First-principles data

wurtzite AlN, (0001) film at +2% biaxial strain, lowest unconstrained path found for polarization reversal in 48 formula units / HSE06 on r²SCAN+rVV10 geometries (remark: not checked against measurements) / switching barrier: 84.4 meV per formula unit
Pca21-phase Hf0.5Zr0.5O2 doped with 3.12% La and 3.12% Al (cation-site basis) and containing 1.56% compensating O vacancies (O-site basis), no applied stress, one quasirandom Hf15Zr15LaAlO63 supercell, single-domain homogeneous reversal by way of the T phase (P4_2/nmc) / HSE06 on r²SCAN+rVV10 geometries (remark: not checked against measurements; the tetragonal structure is distorted) / switching barrier: 36.8 meV per formula unit
Hf-doped wurtzite Al0.75Sc0.25N with Hf on 12.5% of cation sites and charge-compensating vacancies on 4.17% of cation sites, zero pressure, single Al28Sc12Hf6N48 SQS realization, uniform (no nucleation or domain walls) switching through the layered hexagonal structure / r²SCAN+rVV10 (remark: not checked against measurements) / switching barrier: 69.8 meV per formula unit / energy of the reversed state relative to the start, with the dopants left in place: 27.6 meV per formula unit / spontaneous polarization (half the charge switched along c): 89.7 μC/cm²
wurtzite AlN with Zn on 16.7% of the cation sites and Zr on 16.7% of the cation sites, stress-free, one quasi-random Al32Zn8Zr8N48 cell, lowest unconstrained path found for polarization reversal in 48 formula units / r²SCAN+rVV10 (remark: not checked against measurements) / switching barrier: 71.4 meV per formula unit
polar o-ZrO2 with 6.25% of the cations replaced by Al and 1.56% of the O sites left vacant as compensation, (001) film, ε_xx = ε_yy = -1%, single SQS cell (Zr30Al2O63), lowest unconstrained switching pathway found, 32 f.u. switched / GGA-PBEsol (remark: not checked against measurements) / switching barrier: 36.3 meV per formula unit
polar orthorhombic (Pca21) HfO2 with Ce on 25% of the cation sites, stress-free, single Hf24Ce8O64 special quasirandom structure, lowest-barrier path found without constraints for polarization reversal in 32 formula units / DFT-LDA (remark: not checked against measurements) / switching barrier: 7.9 meV per formula unit
wurtzite GaN with Lu on 8.33% of the cation sites, (0001) film at 0% biaxial strain, one quasi-random Ga44Lu4N48 cell, uniform polarization reversal through the layered hexagonal structure / HSE06 on r²SCAN+rVV10 geometries (remark: not checked against measurements) / switching barrier: 516.7 meV per formula unit
polar o-HfO2 with 6.25% of the cations replaced by Sr and 3.12% of the O sites left vacant as compensation, zero pressure, single Hf30Sr2O62 SQS realization, uniform (no nucleation or domain walls) switching via Pbcm with through-plane O displacement past the cations / r²SCAN+rVV10 (remark: not checked against measurements) / switching barrier: 143.3 meV per formula unit / energy of the reversed state relative to the start, with the dopants left in place: 0.0 meV per formula unit / spontaneous polarization (half the charge switched along c): 63.0 μC/cm²
wurtzite Al0.75Sc0.25N with Be on 4.17% of the cation sites and O on 4.17% of the anion sites, stress-free, single Al34Sc12Be2N46O2 special quasirandom structure, lowest-barrier path found without constraints for polarization reversal in 48 formula units / DFT-LDA (remark: not checked against measurements) / switching barrier: 62.8 meV per formula unit
polar orthorhombic (Pca21) HfO2 with Ti on 6.25% of the cation sites, (111) film at +1% biaxial strain, one quasi-random Hf30Ti2O64 cell, uniform polarization reversal with the polar and spacer layers swapping roles / r²SCAN (remark: not checked against measurements) / switching barrier: 36.0 meV per formula unit / energy of the reversed state relative to the start, with the dopants left in place: 0.0 meV per formula unit / spontaneous polarization (half the charge switched along c): 47.0 μC/cm²
wurtzite AlN co-doped with Zn (8.33% of cation sites) and V (4.17% of cation sites), stress-free, single Al42Zn4V2N48 special quasirandom structure, lowest-barrier path found without constraints for polarization reversal in 48 formula units / HSE06 on r²SCAN+rVV10 geometries (remark: not checked against measurements) / switching barrier: 84.3 meV per formula unit
wurtzite AlN containing 16.7 at.% lanthanum relative to total cations, (0001) film with ε_xx = ε_yy = +2% in the film plane, one Al40La8N48 SQS supercell, all dipoles reversed together via the layered hexagonal structure / r²SCAN (remark: not checked against measurements) / switching barrier: 348.2 meV per formula unit / energy of the reversed state relative to the start, with the dopants left in place: 9.5 meV per formula unit / spontaneous polarization (half the charge switched along c): 113.7 μC/cm²
wurtzite GaN co-doped with Ca (8.33% of cation sites) and Ti (8.33% of cation sites), zero pressure, single Ga40Ca4Ti4N48 SQS realization, uniform (no nucleation or domain walls) switching through the layered hexagonal structure / GGA-PBEsol (remark: not checked against measurements) / switching barrier: 325.6 meV per formula unit / energy of the reversed state relative to the start, with the dopants left in place: 7.8 meV per formula unit / spontaneous polarization (half the charge switched along c): 127.5 μC/cm²
Y/Nb co-substituted Pca2₁ Hf0.5Zr0.5O2 (Y on 12.5% of cation sites, Nb on 12.5% of cation sites), no applied stress, one quasirandom Hf12Zr12Y4Nb4O64 supercell, single-domain homogeneous reversal by way of the T phase (P4_2/nmc) / DFT-LDA (remark: not checked against measurements) / switching barrier: 34.8 meV per formula unit / energy of the reversed state relative to the start, with the dopants left in place: -3.5 meV per formula unit / spontaneous polarization (half the charge switched along c): 56.1 μC/cm²
wurtzite Ga0.75Sc0.25N with B on 12.5% of the cation sites, stress-free, one quasi-random Ga30Sc12B6N48 cell, lowest unconstrained path found for polarization reversal in 48 formula units / GGA-PBEsol (remark: not checked against measurements) / switching barrier: 57.9 meV per formula unit
Zn-substituted wurtzite Al0.75Sc0.25N, 12.5% on cation sites, with 4.17% of N sites vacant to compensate, zero pressure, single Al30Sc12Zn6N46 SQS realization, uniform (no nucleation or domain walls) switching through the layered hexagonal structure / r²SCAN+rVV10 (remark: not checked against measurements) / switching barrier: 80.4 meV per formula unit / energy of the reversed state relative to the start, with the dopants left in place: 4.0 meV per formula unit